Calculated properties

Task: estimate the BEEF-vdW result for MnFeCo₆ (Cmmm, no. 65).
Answer: net magnetic moment 1.55 μB per atom

Q: What does PET-MAD-S 1.6 (machine-learned potential) give for Na₂CdZnF₆ (Fm3̄m, no. 225)?
A: The volume is 14.4 Å³ per atom.

Task: estimate the PET-OMAD-S (machine-learned potential) result for Sc8Ru6CoRh (Cmmm) (+4.5% uniaxial strain along [010]).
Answer: energy relative to the unstrained cell 17.74 meV/atom and uniaxial stress, positive in tension 7.918 GPa

Q: What does DFT (LDA) give for HfTiRhCu₃ (P4mm, no. 99) (in the HfTiRhAu₃ lattice)?
A: The net magnetic moment is 0.04 μB per atom.

Q: What does MEAM (force field) give for Mn₁₄CrCo (P4/mmm, no. 123)?
A: The lowest optical phonon at the zone centre (negative if imaginary) is 78.04 cm⁻¹.

Q: What does PBEsol+SOC give for VFeCoAg (Pmmm, no. 47) (remark: doubtful)?
A: The net magnetic moment is 0.23 μB per atom.

Q: What does DFT (LDA) give for G-phase MnAl₁₂ (ε_biax = -0.75% in the (001) plane)?
A: The density of states within about 0.4 eV of the Fermi level is 0.293 states/eV per atom.

Task: estimate the DFT (r2SCAN) result for CdSnAsSb (Cc, no. 9).
Answer: volume 31.6 Å³ per atom

Q: What does r2SCAN+rVV10 give for HfTa₂TiO₈ (P2/m, no. 10) (external pressure of 7.5 GPa)?
A: The density of states within about 0.4 eV of the Fermi level is 0.329 states/eV per atom, the spin polarisation near the Fermi level is 67.66 % and the largest spin moment on one atom is 0.879 μB.

Task: estimate the hybrid DFT (HSE06) result for CaCuSbTe₃ (P2₁/m, no. 11).
Answer: mean distance from the Ca site to its 10 nearest neighbours 3.374 Å

Q: What does PET-MAD-S 1.6 (machine-learned potential) give for SrMgAg5 (I-4m2) (+0.5% biaxial strain in the (001) plane)?
A: The energy relative to the unstrained cell is 0.419 meV/atom and the mean in-plane stress, positive in tension is 0.644 GPa.

Task: estimate the PET-OMat-S (machine-learned potential) result for Si₅Ge₆C (P3m1, no. 156) (uniaxial strain ε = +0.75% along [0001]).
Answer: volume 20.5 Å³ per atom

Q: What does hybrid DFT (HSE06) give for MnSn2TaO8 (Cmm2) (remark: doubtful: it includes the strain energy of another functional's geometry)?
A: The energy relative to the Cmmm order is 8.025 meV/atom.

Task: estimate the DFT-PBEsol result for MgCd₃TeSe₃ (Cm, no. 8).
Answer: volume 29.2 Å³ per atom

Task: estimate the DFT-PBEsol result for gupeiite (Fe₃Si).
Answer: formation energy -0.38 eV per atom
Experiment gives Fe3Si (Fm-3m) a formation enthalpy of -94.13 kJ/mol.

Q: What does N12 give for IrCo₆Pt₅ (Cmmm, no. 65) (remark: doubtful: it includes the strain energy of another functional's geometry)?
A: The formation energy is -0.04 eV per atom.